{"formula": "wurtzite GaN", "sg": "P63mc", "case": "Co on Ga's site, charge +1, spin 5/2, about C3v symmetry, nucleus: Ga with 4 N at 1.93 to 1.98 Å, 3.2 Å from the atom with the most spin, mean of 6 alike", "xc": "PBEsol on HSE06 geometries", "remark": "the isotropic part lacks core polarization", "isotropic ⁶⁹Ga hyperfine coupling a [MHz]": 1.55, "axial ⁶⁹Ga hyperfine coupling b (A∥ = a + 2b) [MHz]": 1.84}
{"formula": "beta-Ga2O3", "sg": "C2/m", "case": "defect pair of a chlorine-on-oxygen substitution and a zinc-on-gallium substitution, charge +1, spin 1/2, on the Ga site with 4 O at a mean 1.84 Å and the O site with 3 Ga at a mean 1.91 Å, about C1 symmetry, nucleus: Ga with 4 O at 1.82 to 1.90 Å, 1.9 Å from the atom with the most spin", "xc": "DD-PBE0 on HSE06 geometries", "remark": "the isotropic part lacks core polarization", "isotropic ⁶⁹Ga hyperfine coupling a [MHz]": -56.9, "axial ⁶⁹Ga hyperfine coupling b (A∥ = a + 2b) [MHz]": -0.87}